r2SCAN gives monoclinic Ti<sub>3</sub>SnO<sub>8</sub> (titanium tin oxide) (P2) an electronic permittivity of 5.88, a lowest optical vibration at Γ of 135 cm⁻¹, a highest vibration at Γ, with the longitudinal shift of 827 cm⁻¹, a lowest polar vibration of 135 cm⁻¹ and a static birefringence of 3.19. r2SCAN gives monoclinic Ag<sub>2</sub>CdGeTe<sub>2</sub>Se<sub>2</sub> (C2) a net moment of 0.00 μB/atom. r2SCAN gives SrAs2P (C2/m) a shear modulus of 22 GPa and a Young's modulus of 58 GPa. Eliashberg theory (on r2SCAN's linear response, with PBEsol's spin-orbit correction) predicts that orthorhombic RhIrB (rhodium iridium boride) (Pnma) has a Sommerfeld coefficient γ in r2SCAN, with any correction for spin-orbit coupling of 4.74 mJ/(mol K²), a superconducting temperature by anisotropic Eliashberg theory in r2SCAN, with any correction for spin-orbit coupling of 0.0 K, an electron-phonon coupling λ of 0.34, a superconducting temperature by isotropic Eliashberg theory in r2SCAN, with any correction for spin-orbit coupling of 0.0 K, a product of λ and the phonons' mean square energy in r2SCAN, with any correction for spin-orbit coupling of 230 meV² and a logarithmic mean energy of the phonons that couple of 17.7 meV. HSE06, on the structure from r2SCAN+rVV10 predicts that orthorhombic PdS<sub>2</sub> has an electronic permittivity in HSE06 of 9.69. r2SCAN+rVV10 gives tetragonal In<sub>2</sub>AlSb<sub>3</sub> (indium aluminum antimonide) (I-4m2) a net moment of 0.00 μB/atom. r2SCAN gives the (101) facet of tetragonal UNiAs<sub>2</sub> (uranium nickel arsenide) (P4/nmm) a work function of 4.48 eV. r2SCAN predicts that ecandrewsite (ZnTiO<sub>3</sub>) (gap: own, wavelength: 589, thickness: 500) has a calculated height of the onset of absorption above the band gap of 0.12 eV, a calculated Kane energy of the transition across the least direct gap of 0.03 eV, a refractive index at 589 nm of 2.30 and a birefringence at 589 nm of 0.170. r2SCAN gives L12 NbRu<sub>3</sub> a phonon-limited resistivity at 300 K of 13.2 μΩ cm. r2SCAN+rVV10 predicts that the (012) facet of triclinic intermetallic Na<sub>13</sub>Cd<sub>2</sub> (P-1) has a surface energy of 0.31 J/m2. r2SCAN predicts that the (21-30) facet of hexagonal BaTaSe<sub>3</sub> (barium tantalum selenide) (P6<sub>3</sub>/mmc) (remark: perhaps lowered by a distortion) has a surface energy of 0.29 J/m2. r2SCAN+rVV10 predicts that Sc3GaO (Pm-3m) has a shear modulus of 76 GPa and a Young's modulus of 187 GPa. r2SCAN+D4, with independent particles predicts that 1T-TiTe<sub>2</sub> (P-3m1) has a film's extinction coefficient k at 365 nm of 2.19 and a film's refractive index n at 365 nm of 2.74. r2SCAN gives Rb2CdO2 (Pbcn) a volume of 21.2 Å³/atom. HSE06, of the electrons alone, at long wavelengths predicts that orthorhombic CaTiO<sub>3</sub> (Pnma) has a birefringence of 0.008 and a refractive index of 2.244. Measurements on it find a size of the birefringence of 0.017 (perovskite, at 589 nm) and a refractive index of 2.34 (perovskite, natural mineral). r2SCAN gives the (112) facet of orthorhombic Sc<sub>3</sub>AlSi<sub>2</sub> (scandium aluminum silicide) (Immm) a work function of 3.90 eV. a calculation of effective masses (r2SCAN on HSE06's structure, without spin-orbit coupling) predicts that mullite-type Bi<sub>2</sub>Ga<sub>2</sub>Al<sub>2</sub>O<sub>9</sub> has a density-of-states mass of the electrons of 0.68 mₑ, a density-of-states mass of the holes of 3.88 mₑ, a mean hole mass of 2.53 mₑ, an electrons' least distance to the next band, among the states near their edge of 0.79 eV, an electron mass in the lightest direction of 0.49 mₑ and an electron mass in the heaviest direction of 1.33 mₑ. r2SCAN gives the (010) surface of La2Mo3O12 (C2/c) a surface energy of 0.48 J/m2. r2SCAN+U predicts that tephroite (Mn<sub>2</sub>SiO<sub>4</sub>) has a density of 4.12 g/cm³ and an energy above competing phases of -30 meV/atom. Measurements on it find a density of 4.1545 g/cm³ (olivine, 298 K, X-ray diffraction). phonons at Γ and the response to a field (r2SCAN) gives tetragonal ZnBeSe<sub>2</sub> (zinc beryllium selenide) (I-42d) a static permittivity, as AMSET was given it of 8.6 and a polar phonon's effective energy of 39 meV. r2SCAN predicts that orthorhombic NbCo<sub>2</sub>B (niobium cobalt boride) (Pnma) has an energy of formation of -0.34 eV/atom. r2SCAN gives Ruddlesden–Popper Sr<sub>3</sub>Zr<sub>2</sub>O<sub>7</sub> (Cmc2<sub>1</sub>) a lattice thermal conductivity in its best direction at 300 K by the Boltzmann equation in r2SCAN of 2.41 W/(m K). r2SCAN predicts that the (100) facet of tetragonal intermetallic TiNi<sub>6</sub>Cu (P4/mmm) has a surface energy of 2.47 J/m2. r2SCAN predicts that the (10-1) facet of monoclinic AgO has a surface energy of 1.02 J/m2.